{"compound": "TiNi2Pt2", "space_group": "P2/m", "system": "1 + 1 superlattice", "method": "DFT (r2SCAN)", "average distance from Ni to its 12 nearest neighbors [Å]": 2.680, "average distance from Pt to its 12 nearest neighbors [Å]": 2.681}
{"compound": "orthorhombic Nb2NiPt", "space_group": "Pmm2", "system": "superlattice, 3/3 stacking", "method": "DFT (r2SCAN)", "average distance from Ni to its 12 nearest neighbors [Å]": 2.738}
{"compound": "orthorhombic NbNiPt", "space_group": "Pmmn", "system": "superlattice, 2/2 stacking", "method": "DFT (r2SCAN)", "average distance from Ni to its 12 nearest neighbors [Å]": 2.715}
{"compound": "orthorhombic FeNiPd3Au", "space_group": "Pmma", "system": "superlattice, 2/2 stacking", "method": "DFT-PBEsol", "average distance from Ni to its 12 nearest neighbors [Å]": 2.681}
{"compound": "monoclinic FeCoNiPt", "space_group": "Pm", "system": "superlattice, 2/2 stacking", "method": "DFT-PBEsol", "average distance from Ni to its 12 nearest neighbors [Å]": 2.532, "average distance from Pt to its 12 nearest neighbors [Å]": 2.616}